{"formula": "MgCu2SiTeSe3", "sg": "Cm", "xc": "HSE06+SOC", "intrinsic Seebeck coefficient along the direction of highest electrical conductivity at 900 K [μV K⁻¹]": -338, "intrinsic thermopower along the second most conductive direction at 900 K [μV K⁻¹]": -660, "Seebeck coefficient S of the undoped material at 900 K along the principal axis of lowest conductivity [μV K⁻¹]": -787}
{"formula": "2H-MoSe2", "case": "T = 300 K", "xc": "r2SCAN+rVV10", "50% thermal conductivity accumulation frequency [cm-1]": 59, "90% thermal conductivity accumulation frequency [cm-1]": 122}
{"formula": "In4MgCaS8", "sg": "R3m", "xc": "r2SCAN meta-GGA", "root-mean-square displacement of calcium along the c axis at 298 K [Å]": 0.130, "r.m.s. amplitude of thermal vibration of Ca transverse to the c-axis at T = 298 K [Å]": 0.125, "root-mean-square displacement of magnesium along the c axis at 298 K [Å]": 0.113, "r.m.s. amplitude of thermal vibration of Mg transverse to the c-axis at T = 298 K [Å]": 0.140, "root-mean-square displacement of indium along the c axis at 298 K [Å]": 0.127, "r.m.s. amplitude of thermal vibration of In transverse to the c-axis at T = 298 K [Å]": 0.116}
{"formula": "TiNa2F6", "sg": "P321", "xc": "r2SCAN meta-GGA", "11 component of the elastic stiffness tensor in Voigt notation [GPa]": 57.0, "12 component of the elastic stiffness tensor in Voigt notation [GPa]": 26.2, "13 component of the elastic stiffness tensor in Voigt notation [GPa]": 28.1, "33 component of the elastic stiffness tensor in Voigt notation [GPa]": 40.2, "44 component of the elastic stiffness tensor in Voigt notation [GPa]": 16.6, "14 component of the elastic stiffness tensor in Voigt notation [GPa]": 0.4}
{"formula": "SrMn2P4O14", "sg": "P-1", "xc": "r2SCAN+U", "total magnetic moment per atom [μB per atom]": 0.0}
{"formula": "Ba3P3N7", "sg": "P2/c", "case": "electrons", "xc": "HSE06+SOC", "absolute Seebeck coefficient S(T = 600 K) at doping level N = 1e+18 cm⁻³ [μV K⁻¹]": -721, "absolute Seebeck coefficient S(T = 600 K) at doping level N = 1e+19 cm⁻³ [μV K⁻¹]": -523, "absolute Seebeck coefficient S(T = 600 K) at doping level N = 1e+20 cm⁻³ [μV K⁻¹]": -325, "absolute Seebeck coefficient S(T = 600 K) at doping level N = 1e+21 cm⁻³ [μV K⁻¹]": -130}
{"formula": "B2 CsCl", "xc": "r2SCAN+rVV10", "pressure derivative of the highest mode frequency [cm-1/GPa]": 13.6, "mode gamma of the highest-energy phonon": 2.70, "smallest Gruneisen parameter of phonon modes at 50 cm-1 and above": 2.7, "K [GPa]": 21, "measured": "bulk modulus = 18.27 GPa (CsCl structure, 298 K, from single-crystal elastic constants)"}
{"formula": "C", "sg": "R-3m", "case": "holes", "xc": "HSE06+SOC", "max. power factor/τ (T = 300 K) [×10¹⁰ W/(m K² s)]": 8.6, "max. power factor/τ (T = 600 K) [×10¹⁰ W/(m K² s)]": 13, "max. power factor/τ (T = 900 K) [×10¹⁰ W/(m K² s)]": 25}
{"formula": "AlCaF5", "sg": "P21/c", "xc": "HSE06 hybrid DFT", "ε_∞": 1.93, "optical refractive index": 1.39, "birefringence magnitude": 0.006, "normal-incidence reflectivity from ε_∞": 0.026, "optical polarizability [Å³ per formula unit]": 5.07}
{"formula": "GeAs4Se8", "sg": "F-43m", "xc": "r2SCAN meta-GGA", "remark": "signs depend on the cell's orientation", "d14 (SHG) [pm/V]": -52.1}
{"formula": "Ba2OI2", "sg": "Ibam", "case": "holes", "xc": "r2SCAN+SOC", "absolute Seebeck coefficient S(T = 600 K) at doping level N = 1e+18 cm⁻³ [μV K⁻¹]": 700, "absolute Seebeck coefficient S(T = 600 K) at doping level N = 1e+19 cm⁻³ [μV K⁻¹]": 502, "absolute Seebeck coefficient S(T = 600 K) at doping level N = 1e+20 cm⁻³ [μV K⁻¹]": 310, "absolute Seebeck coefficient S(T = 600 K) at doping level N = 1e+21 cm⁻³ [μV K⁻¹]": 147}
{"formula": "CrBiTeO6", "sg": "P-31c", "xc": "r2SCAN+U", "remark": "without LO-TO splitting", "top zone-centre optical mode [cm-1]": 712}
{"formula": "GaCrS3", "sg": "Pnma", "xc": "r2SCAN meta-GGA", "max. phonon frequency [cm-1]": 409, "highest LO phonon frequency at Γ [cm-1]": 407, "centroid of the phonon DOS [cm-1]": 246, "Debye temperature Θ_D based on the mean phonon frequency ⟨ω⟩ [K]": 471, "width of the widest forbidden frequency range between phonon bands [cm-1]": 0, "vibrational energy at 0 K [meV per atom]": 45.7}
{"formula": "KBa3NbO6", "sg": "R-3c", "case": "at 600 K", "xc": "r2SCAN meta-GGA", "median heat-carrier MFP [nm]": 14, "median v_g of heat-carrying phonons [km s⁻¹]": 2.3, "median lifetime of heat-carrying phonons [ps]": 5.8}
{"formula": "CuAs2O6", "sg": "C2/m", "xc": "r2SCAN meta-GGA", "max. phonon frequency [cm-1]": 779, "centroid of the phonon DOS [cm-1]": 437, "Debye temperature Θ_D based on the mean phonon frequency ⟨ω⟩ [K]": 839, "width of the widest forbidden frequency range between phonon bands [cm-1]": 0, "vibrational energy at 0 K [meV per atom]": 81.4, "c_v at 298 K [J/(g K)]": 0.497}
{"formula": "Ba5(PO4)3Cl", "sg": "P63/m", "xc": "HSE06 hybrid DFT", "ε_∞": 2.86, "optical refractive index": 1.69, "birefringence magnitude": 0.000, "normal-incidence reflectivity from ε_∞": 0.066, "optical polarizability [Å³ per formula unit]": 32.2, "measured": "refractive index = 1.696 (alforsite, at 589 nm, in the basal plane, natural mineral, about 20% of Ba replaced by Ca and Sr)"}
{"formula": "RhBaSbO6", "sg": "P312", "xc": "r2SCAN meta-GGA", "vibrational free energy at 50 K [meV per atom]": 65, "vibrational free energy at 100 K [meV per atom]": 63, "vibrational free energy at 200 K [meV per atom]": 52, "vibrational free energy at 298 K [meV per atom]": 33, "vibrational free energy at 600 K [meV per atom]": -59, "vibrational free energy at 1000 K [meV per atom]": -236}
{"formula": "MgCaSe2", "sg": "P4/mmm", "xc": "r2SCAN meta-GGA", "vibrational free energy at 50 K [meV per atom]": 27, "vibrational free energy at 100 K [meV per atom]": 23, "vibrational free energy at 200 K [meV per atom]": 1, "vibrational free energy at 298 K [meV per atom]": -31, "vibrational free energy at 600 K [meV per atom]": -174, "vibrational free energy at 1000 K [meV per atom]": -424}
{"formula": "Mg2SnO4", "sg": "P4122", "xc": "r2SCAN meta-GGA", "remark": "signs depend on the cell's orientation", "piezoelectric charge coefficient d14 [pC/N]": 0.1}
{"formula": "AlGaF6", "sg": "R-3", "case": "holes", "xc": "HSE06+SOC", "remark": "The holes are so heavy that they may hop rather than move in bands, which the calculation assumes", "absolute Seebeck coefficient S(T = 600 K) at doping level N = 1e+18 cm⁻³ [μV K⁻¹]": 898, "absolute Seebeck coefficient S(T = 600 K) at doping level N = 1e+19 cm⁻³ [μV K⁻¹]": 700, "absolute Seebeck coefficient S(T = 600 K) at doping level N = 1e+20 cm⁻³ [μV K⁻¹]": 502, "absolute Seebeck coefficient S(T = 600 K) at doping level N = 1e+21 cm⁻³ [μV K⁻¹]": 303}
{"formula": "skutterudite Os4ThAs12", "xc": "r2SCAN+SOC", "remark": "The undoped crystal's own electrons and holes change the coefficient by 10 μV/K or more up to 10¹⁸ per cm³ at 600 K and up to 10¹⁹ at 900 K, and the second set's often at heavier doping and lower temperature too. Those values hang on the gap, and on giving electrons and holes the same relaxation time. r2SCAN usually makes a gap too narrow. HSE06 gives these bands a gap of 0.65 eV", "undoped Seebeck coefficient at 300 K [μV K⁻¹]": 414, "undoped Seebeck coefficient at 600 K [μV K⁻¹]": 267, "undoped Seebeck coefficient at 900 K [μV K⁻¹]": 200}
{"formula": "GaAlTeO6", "sg": "P42nm", "xc": "r2SCAN meta-GGA", "remark": "without LO-TO splitting", "top zone-centre optical mode [cm-1]": 815}
{"formula": "Cs2S3", "sg": "Cmc21", "xc": "r2SCAN meta-GGA", "Kurtz–Perry effective second-harmonic generation coefficient d_KP [pm/V]": 19.7, "max. d_SHG (all polarizations parallel) [pm/V]": 30.8, "Miller coefficient [pm/V]": 1.005}
{"formula": "Re2Tm5O12", "sg": "C2/m", "xc": "PBEsol+U", "wavenumber of the most intense infrared band [cm-1]": 334, "highest infrared intensity among the vibrational modes [km/mol]": 2558, "ΣI_IR [km/mol]": 15668, "wavenumber of the highest-lying longitudinal polar phonon [cm-1]": 849}
{"formula": "orthorhombic V2Mn3O8", "case": "T = 300 K", "xc": "r2SCAN+U", "median heat-carrier MFP [nm]": 38, "median v_g of heat-carrying phonons [km s⁻¹]": 3.1, "median lifetime of heat-carrying phonons [ps]": 11}
{"formula": "Ta3B4", "sg": "Immm", "xc": "r2SCAN meta-GGA", "unscreened plasma frequency [eV]": 6.1, "Fermi velocity v_F (rms) [×10⁶ m/s]": 0.78, "DOS at E_F summed over both spin channels [per eV per atom]": 0.24, "λ_e-ph": 0.37, "electron–phonon transport coupling constant λ_tr": 0.38, "phonon energy at which the cumulative transport electron-phonon coupling reaches half its total [meV]": 22}
{"formula": "InTlS2-III", "case": "negative charge carriers (e⁻)", "xc": "r2SCAN+SOC", "remark": "The undoped crystal's own electrons and holes change the coefficient by 10 μV/K or more up to 10¹⁸ per cm³ at 600 K and up to 10¹⁹ at 900 K, and the second set's often at heavier doping and lower temperature too. Those values hang on the gap, and on giving electrons and holes the same relaxation time. r2SCAN usually makes a gap too narrow. HSE06 gives these bands a gap of 0.82 eV", "(PF/τ)_max (900 K, abs(S) ≥ 100 μV/K) [×10¹⁰ W/(m K² s)]": 21}
{"formula": "V2SnO7", "sg": "Pa-3", "xc": "r2SCAN meta-GGA", "remark": "without LO-TO splitting", "top zone-centre optical mode [cm-1]": 1055}
{"formula": "In2BiSe4", "sg": "Imma", "xc": "r2SCAN+rVV10", "average on-site force constant of Bi [N/m]": 81, "average on-site force constant of In [N/m]": 81, "average on-site force constant of Se [N/m]": 72}
{"formula": "Bi2GeTe4", "sg": "R-3m", "case": "negative charge carriers (e⁻)", "xc": "r2SCAN+SOC", "remark": "The undoped crystal's own electrons and holes change the coefficient by 10 μV/K or more up to 10¹⁸ per cm³ at 300 K, up to 10¹⁹ at 600 K and up to 10²⁰ at 900 K, and the second set's often at heavier doping and lower temperature too. Those values, of which some even have their sign reversed, hang on the gap, and on giving electrons and holes the same relaxation time. r2SCAN usually makes a gap too narrow. HSE06 gives these bands a gap of 0.07 eV", "absolute Seebeck coefficient S(T = 600 K) at doping level N = 1e+18 cm⁻³ [μV K⁻¹]": 59, "absolute Seebeck coefficient S(T = 600 K) at doping level N = 1e+19 cm⁻³ [μV K⁻¹]": -15, "absolute Seebeck coefficient S(T = 600 K) at doping level N = 1e+20 cm⁻³ [μV K⁻¹]": -103}
{"formula": "MgSb2O4", "sg": "P42/mbc", "xc": "r2SCAN meta-GGA", "remark": "without LO-TO splitting", "top zone-centre optical mode [cm-1]": 751}
{"formula": "W2LaRbO8", "sg": "C2/m", "case": "T = 600 K", "xc": "r2SCAN meta-GGA", "median heat-carrier MFP [nm]": 8.5, "median v_g of heat-carrying phonons [km s⁻¹]": 2.1, "median lifetime of heat-carrying phonons [ps]": 4.0}